Calculated properties

[HSE06 on r2SCAN geometries] InGaZnO4, recoiling O atom, layered, Ga/Zn-ordered structure, axes b < a < c, bonded to 3 In and 1 Zn, 182-atom cell at 0 K, kicked along [0.54 -0.85 1], 38° from pointing at a bonded neighbour, on a line that passes 0.7 Å from the O atom 4.7 Å ahead, one trajectory after a recoil of 18.8 eV (remark: not checked against measurements; may be off, as a trajectory didn't conserve energy well): potential energy over the perfect crystal's (at the trajectory's highest frame) = 15.52 eV
[r2SCAN molecular dynamics] Si2N2O, struck Si lattice atom, sinoite, axes c < b < a, struck atom with 3 N and 1 O bonds, 200-atom supercell at 0 K, kick tilted about 3° from [-100], 15° from aiming at a bonded neighbour, straight-line impact parameter 0.2 Å relative to the Si atom 3.1 Å ahead, single MD run after a 27.1 eV kick: potential energy over the perfect crystal's (at 36.25 fs) = 19.50 eV, potential energy over the perfect crystal's (at 55.55 fs) = 20.64 eV, potential energy over the perfect crystal's (at 82.85 fs) = 18.88 eV, potential energy over the perfect crystal's (at 124.16 fs) = 15.91 eV, potential energy over the perfect crystal's (at 185.35 fs) = 15.74 eV, potential energy over the perfect crystal's (at 276.58 fs) = 14.01 eV